| Compound | Space group | System | Theory | Remark | Work function [eV] |
|---|---|---|---|---|---|
| Mg4PdAu2 | R-3m, No. 166 | (0001) facet, slab thickness = 7.3 Å | DFT (r2SCAN) | - | 3.4 |
| Sc6IrAs2 | P-62m | (10-10) surface, 6.3 Å film | BEEF-vdW | - | 3.4 |
| Ca3Co4Ga2 | C2/m | (010) surface, 8.2 Å film | DFT (r2SCAN) | doubtful | 3.4 |
| Ca4FeO5 | I4/m, No. 87 | (110) facet, slab thickness = 10.4 Å | DFT (r2SCAN) | - | 1.5 |
| SrAl2H2 | - | (11-20)-oriented film, ~14 Å thick, outermost H replaced by Cl | DFT-PBEsol | - | 4.4 |
| TiW2Mn | P4/nmm | (100) surface, 4.3 Å film | DFT (r2SCAN) | doubtful | 4.5 |
| Ta7Cr6 | - | (10-11)-oriented film, ~8 Å thick, outermost Cr replaced by W | hybrid DFT (HSE06) | - | 4.1 |
| Co2AlSi | P4/mmm, No. 123 | (110) facet, slab thickness = 3.8 Å | r2SCAN+SOC | doubtful | 4.8 |
| Co8Al | I4/mmm, No. 139 | (001) facet, slab thickness = 3.5 Å | hybrid DFT (HSE06) | doubtful: the cells may be in different spin or electronic states, so their differences needn't come from the stated change | 4.2 |
| WCo3 | Pmmn, No. 59 | (100) facet, slab thickness = 8.1 Å | DFT (r2SCAN) | - | 5.0 |
| TaNb2CrN2 | P4/nmm, No. 129 | (100) facet, slab thickness = 6.1 Å | hybrid DFT (HSE06) | - | 3.6 |
| MgHfCuZn | F-43m, No. 216 | (110) facet, slab thickness = 6.7 Å | DFT (r2SCAN) | - | 4.3 |
| Sc3BC3 | P4/mmm, No. 123 | (110) facet, slab thickness = 7.0 Å | DFT (r2SCAN) | - | 3.7 |
| ThBrCl | P2_1/m, No. 11 | two-dimensional (2D) nanosheet, 2 layers thick | TASK | - | 4.6 |
| WRh2 | I4_1/amd, No. 141 | (001) facet, slab thickness = 17.2 Å | hybrid DFT (HSE06) | - | 5.0 |
| dizirconium silicide | P-62m, No. 189 | (10-10) facet, slab thickness = 6.3 Å | r2SCAN+SOC | - | 3.7 |
| LaZrTe3 | C2/m, No. 12 | (100) facet, slab thickness = 12.6 Å | HSE12s | - | 3.8 |
| Au3Sb2 | R-3m, No. 166 | (11-20) facet, slab thickness = 5.9 Å | hybrid DFT (HSE06) | - | 4.5 |
| NbNiSi | Pnma | (001) surface, 3.5 Å film | vdW-DF-cx | doubtful | 4.0 |
| MoNi3 | P63/mmc | (10-10) surface, 13.0 Å film | hybrid DFT (HSE06) | - | 4.6 |
| Ca3ZnAl3Ge2 | P-62m, No. 189 | (10-10) facet, slab thickness = 6.0 Å | r2SCAN+SOC | - | 3.3 |
| VGaO2 | R-3m, No. 166 | (11-20) facet, slab thickness = 4.1 Å | r2SCAN+rVV10 | - | 3.7 |
| Ag6Cu | R-3, No. 148 | (10-11) facet, slab thickness = 14.2 Å | DFT-PBEsol | - | 4.3 |
| BaAuGe | - | (11-20)-oriented film, ~9 Å thick, indexed on the ordered crystal's axes | rVV10 | - | 3.4 |
| CaCuSn | P4/nmm, No. 129 | (100) facet, slab thickness = 11.1 Å | DFT-PBEsol | - | 3.6 |
| Ag5Cu2 | C2/m | (100) surface, 14.2 Å film | hybrid DFT (HSE06) | doubtful | 4.1 |
| ZrCoSi | Pnma | (010) surface, 3.8 Å film | SG4 | - | 4.0 |
| niobium disulfide | P-6m2, No. 187 | two-dimensional (2D) nanosheet, thickness 1 layer | DFT (LDA) | - | 6.3 |
| LaZnGa3 | - | (100) film, about 9 Å thick, with Al for the outermost Ga | DFT (r2SCAN) | - | 4.1 |
| IrCo2Al4 | R-3m, No. 166 | (0001) facet, slab thickness = 19.4 Å | vdW-DF | - | 4.4 |
| La3Cu2Zn7 | C2/m, No. 12 | (100) facet, slab thickness = 13.2 Å | hybrid DFT (HSE06) | - | 3.1 |
| PtGeSb | P2_1/c, No. 14 | (001) facet, slab thickness = 11.7 Å | hybrid DFT (HSE06) | - | 4.6 |